Computed values

Sr3CaCl4Br4 (space group Cm) was studied in hybrid DFT (HSE06) (remark: doubtful: it includes the strain energy of another functional's geometry), where its ΔE_mix vs. P21/m SrClBr and P21/m CaClBr equals 3.366 meV/atom.
Within DFT (PBEsol), hcp Sc (space group P63/mmc) is found to have a Debye characteristic temperature from elastic data of 380.3 K. Experiment gives Sc (P63/mmc) a Debye temperature of 360 K (low-temperature value).
AgAl4 (space group I4/mmm) was studied in hybrid DFT (HSE06), where its lowest optical phonon frequency at Γ (imaginary shown as negative) equals 61.21 cm^-1.
Ga4AlSb5 (space group Imm2) (sheared by +6.75% between the [001] and [010] axes) was studied in hybrid DFT (HSE06), where its theoretical smallest direct gap equals 0.662 eV, its strain-induced change in total energy equals 17.86 meV/atom and its τ equals 2.919 GPa. When Al0.2Ga0.8Sb (alloy, F-43m) is measured, the band gap is 0.94 eV (300 K, cast ingot, p-type 8.6e17 to 2.8e18 cm-3, optical).
Within hybrid DFT (HSE06), ZrCoGe2Si2 (space group R3m) (on the lattice of TiCoGe2Si2) is found to have a theoretical Eg of 0.00 eV.
InGa2Al2As5 (space group I-4m2) (uniaxial [110] strain of +1.5%) was studied in hybrid DFT (HSE06), where its lowest optical phonon frequency at Γ (imaginary shown as negative) equals 55.38 cm^-1.
Pt2ZnAl (space group P4/mmm) was studied in DFT (r2SCAN), where its mean atomic volume equals 14.2 Å³/atom.
Within hybrid DFT (HSE06), NaCdIrH6 (space group F-43m) (5 GPa) is found to have a theoretical Eg of 4.49 eV.